DFT results

| Formula | Symmetry | Case | Method | Result | lab value |
|---|---|---|---|---|---|
| Ag2HgSiTe2Se2 | C2 | - | HSE06+D3 | net magnetic moment μ 0.00 μB/atom | - |
| TiW$_{3}$ | Fm$\bar{3}$m | - | r2SCAN | volume 15.8 Å^3/atom | - |
| CdI2-type TiTe$_{2}$ | - | - | optB88-vdW | density ρ 6.10 g/cc; energy above the convex hull of competing phases -31 meV/atom; DOS(E$_{F}$) 0.51 per eV per atom | density 6.34 g/cm³ (hexagonal) |
| PdCu4 | P42/m | neutral Pd vacancy, Pd-rich | r2SCAN | defect formation energy 1.62 eV | - |
| YMg3V4O12 | P1 | - | r2SCAN | G 95 GPa; tensile modulus 247 GPa | - |
| Na$_{2}$GeO$_{3}$ | Cmc2$_{1}$ | - | r2SCAN | G 30 GPa; tensile modulus 78 GPa | - |
| Ti$_{6}$Rh$_{7}$Ga$_{16}$ | Fm$\bar{3}$m | - | r2SCAN | surface energy γ of the lowest-energy face in its most stable termination 0.97 J/m²; Φ (lowest-energy face, lowest-energy termination) 4.32 eV | - |
| B2 PdAl(221) | - | - | r2SCAN | work function 4.61 eV | - |